Relaxed structures from a DFT study of an N vacancy near the interface of Si3N4 on GaN(1-100)

They can include metastable forms and reference structures, such as a clean host or a free molecule. Learned potentials proposed many of the starting structures, and made any amorphous part.

A periodic cell (Ga80H18N149Si50, charge +3), relaxed in r2SCAN:
297
Lattice="12.7344 0 0 0 10.3688 0 -0.7444 -0.0573 24.4299" pbc="T T T"
H 7.715 9.915 0.019
Ga 4.698 2.383 0.498
Ga 7.771 2.578 0.492
N 1.223 4.484 0.535
N 4.522 4.407 0.574
Ga 1.465 2.414 0.686
Ga 10.908 2.496 0.743
N 10.809 4.497 0.726
N 7.654 4.594 0.695
N 1.474 9.669 0.738
N 10.854 9.706 0.688
Ga 1.408 7.74 0.902
Ga 4.55 7.7 0.904
Ga 10.879 7.713 0.864
N 4.764 9.651 0.883
Ga 7.713 7.712 0.976
N 7.784 9.646 1
N 3.099 1.911 1.62
N 9.302 1.948 1.627
N 12.551 1.921 1.615
N 6.256 1.964 1.614
Ga 2.936 5.106 1.574
Ga 12.546 10.338 1.581
Ga 6.084 5.102 1.72
Ga 12.447 5.144 1.664
N 12.514 7.097 1.712
Ga 3.089 10.328 1.727
Ga 6.237 0.028 1.838
Ga 9.358 0.002 1.784
Ga 9.244 5.146 1.754
N 2.944 7.042 1.802
N 6.104 7.04 1.827
N 9.329 7.082 1.825
N 2.951 4.492 3.429
N 12.536 9.696 3.437
Ga 3.027 2.545 3.481
Ga 12.544 2.541 3.494
Ga 6.187 2.553 3.496
Ga 9.327 2.552 3.517
N 6.129 4.492 3.532
N 9.309 4.495 3.547
N 12.505 4.499 3.475
N 3.003 9.675 3.527
Ga 2.964 7.712 3.61
Ga 6.134 7.733 3.627
Ga 9.336 7.741 3.631
Ga 12.52 7.738 3.566
N 6.182 9.693 3.619
N 9.371 9.7 3.576
N 1.411 1.915 4.4
N 4.595 1.917 4.436
N 10.948 1.921 4.418
Ga 1.375 5.134 4.42
Ga 4.533 5.136 4.449
Ga 1.389 10.329 4.415
N 7.76 1.917 4.456
Ga 7.72 5.147 4.484
Ga 10.922 5.137 4.461
N 1.359 7.087 4.482
N 4.545 7.085 4.518
N 7.737 7.095 4.511
N 10.941 7.09 4.488
Ga 4.575 10.334 4.491
Ga 7.776 10.337 4.506
Ga 10.977 10.335 4.452
Ga 1.4 2.549 6.27
Ga 10.949 2.547 6.29
Ga 4.584 2.559 6.294
Ga 7.761 2.558 6.309
N 1.387 4.501 6.261
N 4.558 4.509 6.286
N 7.738 4.506 6.307
N 10.928 4.498 6.292
Ga 1.371 7.732 6.315
Ga 4.559 7.74 6.344
Ga 7.74 7.738 6.343
Ga 10.931 7.728 6.329
N 1.386 9.69 6.251
N 4.563 9.695 6.307
N 7.771 9.69 6.31
N 10.968 9.686 6.279
N -0.186 1.91 7.216
N 2.984 1.924 7.213
N 6.171 1.931 7.237
N 9.363 1.915 7.224
Ga -0.204 5.129 7.21
Ga 2.972 5.147 7.221
Ga 9.33 5.136 7.237
Ga 6.151 5.152 7.237
N -0.215 7.082 7.226
N 2.959 7.099 7.232
N 9.331 7.087 7.24
Ga -0.182 10.323 7.211
Ga 2.962 10.337 7.202
Ga 6.17 10.344 7.194
Ga 9.372 10.327 7.197
N 6.149 7.104 7.256
N -0.17 9.676 9.047
N 2.971 9.708 9.034
N 6.176 9.72 9.004
N 9.364 9.675 9.008
Ga -0.179 2.533 9.074
Ga 9.367 2.55 9.077
Ga 2.995 2.58 9.058
Ga 6.186 2.589 9.085
N -0.198 4.483 9.051
N 2.995 4.528 9.072
N 6.167 4.532 9.079
N 9.313 4.497 9.082
Ga -0.232 7.72 9.052
Ga 9.301 7.721 9.078
Ga 2.964 7.752 9.056
Ga 6.151 7.765 9.087
Ga 4.584 0.029 9.881
Ga 7.779 -0.022 9.897
Ga 10.952 10.286 9.932
N 1.425 1.909 10.029
N 7.789 1.944 10.036
N 10.966 1.874 10.014
N 4.577 1.988 10.014
Ga 1.389 5.13 9.979
Ga 10.927 5.095 9.966
Ga 4.595 5.181 10.018
N 10.9 7.044 9.951
N 1.364 7.089 9.958
N 4.547 7.13 9.995
Ga 1.408 10.323 10.007
Ga 7.73 5.156 10.059
N 7.712 7.105 10.056
N 10.965 9.589 11.72
N 7.784 9.694 11.673
N 4.634 9.779 11.655
Ga 4.608 2.687 11.85
N 10.92 4.409 11.79
N 1.416 4.472 11.82
Ga 10.834 7.647 11.764
Ga 1.312 7.744 11.751
Ga 4.5 7.826 11.793
Ga 1.473 2.527 11.862
Ga 10.999 2.472 11.857
Ga 7.816 2.609 11.881
N 4.636 4.635 11.891
N 7.689 4.554 11.942
Ga 7.656 7.767 11.905
N 1.44 9.706 11.88
Ga 6.238 0.056 12.553
N -0.294 6.979 12.635
N 6.201 1.978 12.667
Ga -0.217 4.98 12.733
N 2.858 7.124 12.737
Ga 9.38 10.144 12.653
Ga 3.161 -0.025 12.764
N -0.099 1.85 12.843
Ga 9.356 4.981 12.814
Ga 2.969 5.194 12.762
N 9.271 6.963 12.803
Ga -0.214 10.239 12.775
N 9.456 1.733 12.886
N 3.088 1.946 12.946
N 6.008 7.384 12.968
Ga 6.136 5.322 13.059
H 6.169 2.157 13.673
N 3.844 9.198 14.169
H 11.869 9.935 14.157
Si -0.296 7.478 14.281
Si 2.664 8.024 14.252
N 8.99 9.242 14.268
N 9.345 3.917 14.442
N -0.326 4.054 14.407
N 3.222 4.381 14.415
Si 5.449 8.574 14.383
N 6.369 9.99 14.387
Si -0.012 2.422 14.507
Si 9.281 7.576 14.472
Si 9.545 2.236 14.567
Si 3.026 2.689 14.577
N 1.042 8.539 14.614
N 6.051 5.037 15.028
N 10.889 7.536 14.974
H 11.336 0.685 15.161
Si 7.859 10.068 15.2
N 1.526 2.175 15.317
N 0.309 6.359 15.391
N 11.315 1.682 15.462
Si 4.51 4.456 15.539
N 8.428 6.374 15.563
N 8.562 1.276 15.655
N 4.357 2.663 15.772
N 2.841 7.235 15.754
N 5.56 7.609 15.808
Si 9.18 4.751 15.913
Si -0.356 4.925 15.851
H 10.96 7.301 15.955
Si 6.75 6.34 16.078
Si 1.233 7.547 16.116
H 7.272 3.656 16.467
N 10.796 4.892 16.556
N 7.66 9.114 16.586
Si 4.171 7.138 16.735
H 6.689 8.842 16.715
N 2.298 0.112 16.882
N 8.192 3.64 16.91
Si 1.777 1.783 16.995
N 4.254 5.392 17.006
H 1.563 5.136 17.155
Si 8.54 1.96 17.293
N 0.635 4.737 17.259
Si 11.521 1.443 17.398
Si 4.503 2.233 17.431
N 0.718 8.127 17.598
H 9.906 9.788 17.645
N 12.031 10.154 17.654
Si 1.043 9.822 17.819
N 0.289 2.154 17.883
N 4.817 0.591 18.029
N 6.573 6.273 17.985
Si 8.518 9.509 17.973
N 10.107 2.199 18.116
N 2.918 2.512 18.069
Si 3.456 9.831 18.111
N 5.634 3.307 18.241
Si 10.955 5.399 18.161
N 3.821 8.089 18.161
Si 5.317 5.108 18.308
N 10.945 7.107 18.331
Si 11.944 8.463 18.349
N 7.751 0.732 18.352
Si 0.425 3.752 18.615
H 2.24 6.205 18.754
N 9.421 5.167 19.014
N 8.465 8.105 18.967
Si 6.215 0.287 19.059
N 2.079 9.852 19.236
N 11.644 4.187 19.259
Si 6.874 7.525 19.294
Si 10.027 3.524 19.388
Si 9.563 6.887 19.387
Si 3.282 6.958 19.438
N 6.061 9.02 19.437
Si 2.798 2.819 19.775
N 1.635 4.097 19.788
N 4.596 5.802 19.781
Si 5.813 2.773 19.899
H 7.522 4.375 19.882
N -0.359 8.872 19.974
H 5.372 8.95 20.182
H 12.01 1.67 20.293
N 6.025 1.18 20.529
N 4.306 3.193 20.487
Si 1.387 8.927 20.476
N 6.99 3.814 20.55
N 2.11 1.666 20.839
N 2.502 7.659 20.855
H 2.691 0.859 21.011
N 9.492 2.863 20.951
H 11.083 6.71 21.036
N 10.117 7.036 20.97
N 6.923 7.207 21.012
Si 4.566 4.731 21.157
N 11.951 1.404 21.282
H 6.851 6.241 21.293
Si 11.962 9.836 21.33
Si 1.567 4.763 21.373
H 11.184 4.621 21.753
Si 7.965 3.241 21.863
N 0.767 9.631 21.935
Si 0.928 1.926 22
N 3.111 4.881 21.995
Si 10.653 2.393 22.102
N 0.753 3.553 22.248
Si 5.877 1.011 22.31
N 0.809 6.047 22.3
Si 9.824 7.927 22.361
Si 6.926 8.257 22.458
N 10.878 9.327 22.459
Si 2.3 7.421 22.633
N 11.116 4.213 22.698
N 5.444 4.864 22.676
N 8.499 9.038 22.716
N 5.749 9.581 22.672
N 8.329 4.642 22.83
N 7.112 2.106 22.913
N 2.746 9.155 23.142
N 4.437 1.245 23.333
Si 0.136 4.732 23.267
N 10.085 1.522 23.426
Si 9.76 10.163 23.442
Si 3.918 5.191 23.464
Si 6.866 5.327 23.523
Si 1.297 10.001 23.513
N 1.019 1.306 23.55
Si 9.813 5.119 23.55
N 10.119 6.784 23.608
Si 4.216 9.908 23.562
N 3.496 6.796 23.681
N 6.856 7.022 23.657
H 0.916 7.536 23.763

A periodic cell (Ga80H18N149Si50, charge -1), relaxed in r2SCAN:
297
Lattice="12.7344 0 0 0 10.3688 0 -0.7444 -0.0573 24.4299" pbc="T T T"
H 7.749 9.875 0.009
Ga 4.683 2.372 0.455
Ga 7.818 2.516 0.453
N 4.562 4.426 0.524
Ga 10.921 2.365 0.564
Ga 1.46 2.478 0.697
N 1.292 4.522 0.702
N 7.703 4.543 0.679
N 1.427 9.575 0.662
N 10.834 4.398 0.797
N 10.838 9.601 0.789
Ga 1.266 7.647 0.916
Ga 4.549 7.709 0.931
Ga 7.728 7.655 0.942
N 4.734 9.649 0.867
Ga 10.841 7.658 0.96
N 7.775 9.598 0.991
Ga 12.522 10.296 1.55
N 3.108 1.898 1.636
N 6.253 1.946 1.581
N 9.31 1.91 1.636
N 12.561 1.877 1.615
Ga 2.952 5.098 1.574
Ga 6.12 5.081 1.67
Ga 9.279 5.081 1.748
Ga 12.441 5.09 1.712
Ga 3.035 10.31 1.664
Ga 6.228 0.012 1.793
N 2.912 7.048 1.763
N 6.108 7.02 1.828
Ga 9.356 10.343 1.771
N 9.271 7.018 1.897
N 12.426 7.045 1.88
N 2.97 4.489 3.449
Ga 3.026 2.535 3.464
Ga 6.184 2.539 3.452
Ga 9.327 2.527 3.48
Ga 12.525 2.508 3.461
N 6.13 4.48 3.507
N 12.495 4.46 3.542
N 2.979 9.67 3.497
N 12.528 9.686 3.462
N 9.301 4.468 3.574
Ga 2.937 7.707 3.572
Ga 6.132 7.721 3.608
Ga 12.479 7.732 3.635
N 6.166 9.684 3.595
N 9.345 9.678 3.594
Ga 9.306 7.72 3.654
N 1.409 1.91 4.4
N 4.598 1.91 4.427
N 7.745 1.909 4.445
N 10.935 1.901 4.424
Ga 1.373 5.12 4.411
Ga 4.539 5.134 4.424
Ga 1.377 10.327 4.396
Ga 4.555 10.329 4.447
Ga 10.959 10.322 4.439
Ga 7.713 5.133 4.466
Ga 10.908 5.12 4.469
N 1.357 7.076 4.499
N 4.527 7.086 4.498
N 7.703 7.081 4.54
N 10.899 7.074 4.549
Ga 7.756 10.331 4.485
Ga 1.389 2.551 6.247
N 1.376 9.691 6.248
Ga 10.934 2.544 6.269
Ga 4.575 2.562 6.265
Ga 7.742 2.558 6.282
N 1.383 4.503 6.268
N 4.552 4.513 6.275
N 7.718 4.505 6.304
N 10.911 4.494 6.312
Ga 1.364 7.734 6.31
Ga 4.54 7.744 6.316
Ga 7.715 7.74 6.345
N 4.543 9.699 6.28
N 7.745 9.692 6.304
N 10.949 9.686 6.286
Ga 10.903 7.73 6.35
Ga 6.144 -0.017 7.172
N -0.195 1.914 7.2
N 2.978 1.931 7.196
N 6.152 1.937 7.225
N 9.342 1.919 7.207
Ga -0.214 5.133 7.197
Ga 9.309 5.139 7.227
Ga 2.966 5.152 7.205
Ga 6.134 5.158 7.223
N 2.952 7.105 7.23
N 12.509 7.087 7.229
Ga -0.195 10.33 7.195
Ga 2.95 10.345 7.182
Ga 9.349 10.335 7.178
N 6.12 7.111 7.254
N 9.301 7.091 7.254
Ga -0.191 2.545 9.05
Ga 2.983 2.592 9.034
N -0.209 4.496 9.037
Ga -0.244 7.735 9.045
Ga 2.949 7.765 9.047
N -0.184 9.689 9.034
N 2.955 9.719 9.018
N 6.144 9.731 8.985
N 9.339 9.688 8.992
Ga 6.16 2.602 9.068
Ga 9.343 2.562 9.051
N 2.983 4.54 9.057
N 6.141 4.544 9.065
N 9.291 4.509 9.071
Ga 9.279 7.736 9.077
Ga 6.125 7.778 9.077
Ga 4.561 0.045 9.872
Ga 7.75 -0.003 9.871
Ga 10.912 5.111 9.944
N 10.887 7.063 9.938
Ga 10.932 10.305 9.907
N 1.419 1.923 9.993
N 10.948 1.891 9.968
N 4.554 2.004 10.01
N 7.758 1.959 9.998
Ga 1.377 5.148 9.962
Ga 4.574 5.19 10.014
Ga 7.705 5.171 10.041
N 1.35 7.107 9.951
N 4.527 7.141 9.989
N 7.687 7.121 10.04
Ga 1.393 10.339 9.994
N 7.749 9.708 11.639
N 4.603 9.797 11.644
N 10.906 4.43 11.749
N 10.941 9.613 11.688
Ga 10.978 2.488 11.817
Ga 1.462 2.551 11.831
N 1.404 4.495 11.787
Ga 10.825 7.673 11.755
Ga 1.29 7.761 11.752
Ga 4.475 7.842 11.787
Ga 7.798 2.623 11.854
Ga 4.569 2.697 11.864
N 4.607 4.644 11.881
N 7.656 4.574 11.903
Ga 7.64 7.786 11.893
N 1.423 9.719 11.857
Ga 6.214 0.073 12.537
N 6.175 1.995 12.645
N -0.311 6.999 12.631
Ga 9.353 10.181 12.613
N -0.094 1.888 12.745
Ga -0.237 4.999 12.713
N 2.84 7.131 12.721
Ga 3.129 -0.01 12.766
N 9.384 1.772 12.769
Ga 9.333 4.998 12.774
Ga 2.94 5.199 12.761
N 9.263 6.979 12.76
Ga -0.236 10.28 12.752
N 5.991 7.397 12.936
N 3.045 1.957 12.961
Ga 6.117 5.33 13.042
H 6.166 2.17 13.652
N 3.821 9.198 14.149
H 11.93 9.93 14.128
Si 2.644 8.019 14.249
N 8.947 9.246 14.199
Si -0.313 7.482 14.293
N 9.316 3.933 14.354
N -0.308 4.09 14.358
N 3.172 4.383 14.409
Si 9.263 7.59 14.437
Si 5.431 8.585 14.362
N 6.343 10.002 14.362
Si 9.575 2.239 14.486
Si -0.104 2.427 14.452
Si 2.932 2.695 14.624
N 1.037 8.52 14.616
N 6.013 5.04 14.985
N 10.865 7.575 14.957
N 11.161 1.812 15.099
Si 7.849 10.087 15.166
N 1.424 2.181 15.35
N 0.272 6.356 15.41
H 11.162 0.898 15.537
Si 4.476 4.457 15.523
N 8.406 6.378 15.477
N 8.524 1.294 15.564
N 2.832 7.204 15.725
N 4.287 2.682 15.794
Si 9.168 4.742 15.838
Si -0.37 4.894 15.85
N 5.543 7.608 15.759
H 10.925 7.332 15.94
Si 6.749 6.352 16.039
Si 1.226 7.525 16.123
H 7.256 3.644 16.312
N 10.762 4.928 16.508
N 7.665 9.09 16.531
Si 4.167 7.149 16.707
H 6.683 8.88 16.689
N 8.151 3.656 16.802
N 2.208 0.138 16.898
N 4.258 5.4 16.983
Si 1.658 1.804 17.081
H 1.597 4.992 17.079
Si 8.555 1.98 17.209
N 0.66 4.63 17.224
Si 4.447 2.262 17.466
N 0.716 8.111 17.589
H 9.889 9.813 17.558
N 6.599 6.289 17.897
Si 8.516 9.512 17.93
Si 0.985 9.813 17.871
N 11.993 10.073 17.945
N 4.769 0.608 18.013
N 10.045 2.255 18.025
N 0.271 2.111 18.109
N 2.872 2.546 18.119
Si 10.857 5.387 18.135
N 3.809 8.129 18.097
Si 3.393 9.872 18.112
N 5.637 3.309 18.241
N 7.712 0.718 18.276
Si 5.364 5.109 18.255
N 10.894 7.083 18.339
Si 11.483 1.303 18.541
Si 12.003 8.332 18.5
Si 0.408 3.769 18.68
H 2.303 6.214 18.819
Si 6.19 0.287 19.018
N 9.343 5.153 19.001
N 8.467 8.119 18.956
N 11.593 4.231 19.198
Si 6.87 7.53 19.264
N 2.044 9.891 19.251
Si 9.978 3.492 19.363
Si 9.532 6.87 19.429
Si 3.368 7.019 19.412
N 6.037 9.013 19.393
N 4.717 5.863 19.703
Si 5.854 2.775 19.923
Si 2.795 2.879 19.853
N 1.598 4.161 19.896
H 7.62 4.293 19.937
N -0.264 8.523 20.122
H 5.34 8.94 20.13
N 5.987 1.152 20.507
N 4.354 3.281 20.487
Si 1.413 8.986 20.539
N 7.1 3.714 20.596
N 9.55 2.607 20.815
N 2.725 7.828 20.808
Si 10.918 1.393 20.865
N 2.255 1.792 21.044
H -0.536 3.215 20.954
N 6.889 7.198 20.976
Si 4.735 4.814 21.105
N 9.976 6.916 21.05
H 7.043 6.235 21.24
H 10.676 6.19 21.229
N -0.507 2.326 21.442
Si 11.799 9.569 21.374
H 3.032 1.336 21.514
Si 1.721 4.936 21.463
Si 8.178 3.037 21.877
N 3.316 5.203 21.887
N 0.678 9.802 21.877
Si 1.027 2.224 22.157
Si 5.888 0.958 22.296
N 1.105 6.33 22.358
Si 6.952 8.218 22.442
H 11.502 3.738 22.491
Si 2.576 7.401 22.502
Si 9.787 7.796 22.48
N 1.196 3.848 22.637
N 5.573 4.819 22.654
N 8.516 8.992 22.678
N 10.994 8.991 22.734
N 5.726 9.524 22.661
N 8.489 4.477 22.842
N 7.119 2.021 22.907
N 11.433 4.695 22.86
N 2.672 9.123 23.133
N 4.422 1.202 23.301
N 9.992 1.343 23.395
Si 0.302 5.096 23.419
Si 4.075 5.257 23.432
Si 1.232 10.049 23.447
Si 7.021 5.24 23.481
Si 4.179 9.865 23.533
Si 9.818 10.065 23.478
N 1.12 1.362 23.614
Si 9.954 5.051 23.604
N 6.918 6.951 23.626
N 3.72 6.884 23.68
N 9.896 6.717 23.771
H 0.018 6.761 24.102

A periodic cell (Ga80H18N149Si50, net moment 1 μB), relaxed in r2SCAN:
297
Lattice="12.7344 0 0 0 10.3688 0 -0.7444 -0.0573 24.4299" pbc="T T T"
H 7.721 9.891 0.005
Ga 4.677 2.398 0.45
Ga 7.789 2.554 0.456
N 4.548 4.45 0.521
Ga 10.936 2.401 0.574
N 1.417 9.593 0.64
Ga 1.462 2.508 0.683
N 1.282 4.544 0.689
N 7.684 4.573 0.689
N 10.823 4.41 0.783
N 10.828 9.64 0.769
Ga 1.261 7.665 0.909
Ga 4.537 7.726 0.92
N 4.724 9.667 0.851
Ga 7.708 7.68 0.958
Ga 10.827 7.676 0.968
N 7.762 9.621 0.988
N 3.098 1.913 1.618
N 9.323 1.919 1.578
N 12.55 1.892 1.589
N 6.246 1.965 1.577
Ga 2.941 5.117 1.575
Ga 12.532 10.308 1.555
Ga 6.098 5.103 1.679
Ga 12.439 5.112 1.708
Ga 3.028 10.324 1.653
Ga 6.211 0.029 1.793
Ga 9.265 5.105 1.75
N 6.089 7.04 1.828
N 2.901 7.067 1.754
Ga 9.336 10.353 1.773
N 9.261 7.041 1.899
N 12.415 7.069 1.869
N 2.963 4.5 3.442
N 12.524 9.697 3.45
Ga 3.022 2.547 3.457
Ga 9.33 2.537 3.463
Ga 12.521 2.522 3.456
Ga 6.177 2.553 3.454
N 6.122 4.493 3.508
N 12.489 4.473 3.529
N 2.973 9.682 3.484
N 9.297 4.476 3.563
Ga 2.931 7.719 3.57
Ga 6.12 7.733 3.614
Ga 12.474 7.741 3.636
N 6.159 9.696 3.589
N 9.343 9.691 3.584
Ga 9.298 7.731 3.663
N 1.401 1.919 4.384
N 4.591 1.919 4.418
N 7.749 1.918 4.423
N 10.931 1.91 4.407
Ga 1.369 5.129 4.412
Ga 4.53 5.143 4.428
Ga 1.375 10.335 4.394
Ga 4.548 10.337 4.447
Ga 10.956 10.331 4.439
Ga 7.707 5.14 4.467
Ga 10.904 5.128 4.469
N 1.351 7.085 4.492
N 4.517 7.095 4.495
N 7.696 7.089 4.536
N 10.894 7.082 4.544
Ga 7.749 10.34 4.483
Ga 1.387 2.554 6.243
N 1.374 9.695 6.24
Ga 10.932 2.548 6.266
Ga 4.573 2.566 6.264
Ga 7.745 2.561 6.275
N 1.38 4.506 6.262
N 4.55 4.517 6.272
N 7.718 4.507 6.298
N 10.909 4.497 6.305
Ga 1.362 7.737 6.31
Ga 4.537 7.747 6.319
Ga 7.712 7.743 6.347
N 4.541 9.702 6.275
N 7.745 9.696 6.296
N 10.949 9.69 6.277
Ga 10.902 7.733 6.352
Ga 6.143 -0.016 7.171
N -0.198 1.915 7.192
N 2.975 1.932 7.189
N 6.154 1.938 7.215
N 9.341 1.919 7.199
Ga -0.216 5.133 7.198
Ga 9.308 5.139 7.228
Ga 2.964 5.154 7.206
Ga 6.133 5.159 7.224
N 2.949 7.106 7.227
N 12.508 7.088 7.225
Ga -0.196 10.33 7.194
Ga 2.949 10.346 7.182
Ga 9.348 10.335 7.178
N 6.119 7.111 7.251
N 9.3 7.091 7.251
Ga -0.19 2.541 9.049
Ga 2.985 2.589 9.032
N -0.208 4.492 9.035
Ga -0.244 7.73 9.046
Ga 2.951 7.761 9.047
N -0.182 9.686 9.03
N 2.959 9.716 9.015
N 6.149 9.728 8.981
N 9.341 9.684 8.988
Ga 6.165 2.598 9.065
Ga 9.345 2.557 9.051
N 2.985 4.537 9.054
N 6.145 4.54 9.062
N 9.293 4.505 9.068
Ga 9.281 7.731 9.079
Ga 6.128 7.774 9.078
Ga 4.566 0.04 9.872
Ga 7.753 -0.01 9.874
Ga 10.912 5.104 9.947
N 1.351 7.101 9.948
N 10.888 7.055 9.938
Ga 10.933 10.299 9.907
N 1.421 1.918 9.988
N 10.949 1.885 9.967
N 4.558 1.999 10.004
N 7.761 1.952 9.998
Ga 1.379 5.142 9.962
Ga 4.577 5.186 10.013
Ga 7.709 5.164 10.043
N 4.53 7.136 9.988
N 7.69 7.114 10.041
Ga 1.397 10.333 9.993
N 7.756 9.698 11.642
N 4.615 9.79 11.645
Ga 1.296 7.753 11.75
N 10.945 9.602 11.687
Ga 1.466 2.542 11.827
Ga 10.98 2.476 11.82
N 10.908 4.419 11.753
N 1.409 4.487 11.787
Ga 10.829 7.661 11.757
Ga 4.484 7.835 11.787
Ga 7.804 2.612 11.858
Ga 4.578 2.69 11.858
N 4.614 4.637 11.879
N 7.663 4.563 11.906
Ga 7.647 7.776 11.896
N 1.432 9.71 11.856
Ga 6.224 0.064 12.545
N 6.18 1.986 12.646
N -0.305 6.99 12.631
Ga 9.359 10.167 12.617
N -0.089 1.872 12.743
Ga -0.231 4.988 12.712
N 2.848 7.125 12.718
Ga -0.23 10.267 12.745
Ga 3.139 -0.018 12.764
N 9.39 1.757 12.784
Ga 9.338 4.982 12.784
Ga 2.948 5.192 12.758
N 9.269 6.964 12.768
N 5.999 7.388 12.941
N 3.054 1.949 12.953
Ga 6.125 5.32 13.043
H 6.167 2.166 13.652
H 11.946 9.905 14.124
Si 2.658 8.011 14.245
N 3.836 9.191 14.151
N 8.963 9.23 14.208
Si -0.304 7.468 14.294
Si -0.092 2.409 14.447
N 9.316 3.913 14.369
N -0.306 4.07 14.355
N 3.186 4.375 14.407
Si 9.274 7.573 14.445
Si 5.447 8.577 14.365
N 6.363 9.993 14.374
Si 9.589 2.221 14.5
Si 2.948 2.686 14.611
N 1.048 8.499 14.625
N 6.029 5.026 14.993
N 10.876 7.55 14.967
N 11.178 1.796 15.117
Si 7.87 10.069 15.181
N 1.442 2.167 15.34
N 0.281 6.33 15.401
H 11.183 0.856 15.498
Si 4.488 4.449 15.522
N 8.424 6.357 15.497
N 8.565 1.266 15.605
N 2.854 7.183 15.714
N 4.3 2.671 15.788
Si -0.361 4.871 15.846
N 5.564 7.599 15.765
Si 9.182 4.717 15.853
H 10.937 7.287 15.943
Si 6.762 6.335 16.041
Si 1.247 7.484 16.112
H 7.304 3.584 16.384
N 10.778 4.883 16.524
N 7.687 9.073 16.548
Si 4.182 7.141 16.703
H 6.709 8.84 16.693
N 2.253 0.117 16.869
N 8.211 3.613 16.851
N 4.266 5.393 16.985
Si 1.693 1.783 17.058
H 1.598 4.991 17.093
N 0.662 4.621 17.228
Si 8.601 1.934 17.258
Si 4.462 2.254 17.456
N 0.754 8.058 17.594
H 9.909 9.782 17.596
Si 1.028 9.766 17.816
N 12.031 10.03 17.822
N 6.611 6.275 17.91
N 4.794 0.605 18.019
Si 8.533 9.483 17.951
N 0.3 2.096 18.079
N 2.887 2.532 18.113
Si 10.876 5.343 18.148
N 3.824 8.124 18.095
Si 3.42 9.867 18.104
N 10.08 2.18 18.171
N 5.644 3.308 18.233
N 7.74 0.695 18.303
Si 5.364 5.109 18.259
N 10.913 7.043 18.342
Si 11.57 1.226 18.471
Si 12.015 8.308 18.457
Si 0.423 3.749 18.673
H 2.307 6.208 18.817
Si 6.21 0.281 19.026
N 9.368 5.11 19.03
N 8.479 8.087 18.971
N 11.617 4.196 19.229
N 2.046 9.898 19.223
Si 6.875 7.517 19.274
Si 10.013 3.472 19.441
Si 9.546 6.837 19.427
Si 3.363 7.024 19.407
N 6.054 9.009 19.403
N 4.714 5.867 19.709
Si 2.795 2.879 19.842
Si 5.838 2.779 19.905
N 1.602 4.158 19.886
H 7.595 4.318 19.898
N -0.302 8.589 20.08
H 5.343 8.934 20.126
N 6.009 1.167 20.508
N 4.348 3.275 20.487
Si 1.386 9.017 20.514
N 7.056 3.771 20.572
N 2.699 7.847 20.791
N 9.528 2.682 20.946
H 12.075 3.19 20.907
N 2.204 1.807 21.021
N 9.977 6.876 21.05
N 6.888 7.205 20.993
Si 4.727 4.813 21.104
H 10.682 6.158 21.24
H 7.022 6.242 21.267
Si 11.755 9.631 21.334
N -0.58 2.333 21.442
Si 1.709 4.953 21.447
H 2.939 1.268 21.467
Si 10.684 1.499 21.617
N 0.644 9.844 21.848
Si 8.081 3.141 21.872
N 3.303 5.187 21.885
Si 0.988 2.256 22.135
Si 5.889 0.98 22.293
N 1.1 6.356 22.341
H 11.509 3.839 22.424
Si 6.941 8.236 22.442
Si 2.556 7.441 22.488
Si 9.79 7.769 22.459
N 1.148 3.876 22.612
N 5.559 4.839 22.66
N 11.018 8.941 22.71
N 8.529 8.995 22.67
N 5.732 9.553 22.661
N 7.133 2.048 22.911
N 8.448 4.532 22.852
N 11.411 4.76 22.852
N 2.658 9.168 23.103
N 4.424 1.229 23.294
N 10.155 1.28 23.3
Si 0.291 5.141 23.412
Si 4.053 5.279 23.425
Si 1.208 10.077 23.42
Si 6.987 5.287 23.503
Si 4.17 9.894 23.523
Si 9.841 9.969 23.469
N 1.068 1.39 23.59
Si 9.929 5.081 23.604
N 6.892 6.99 23.64
N 3.698 6.91 23.661
N 9.86 6.737 23.785
H 0.001 6.769 24.098
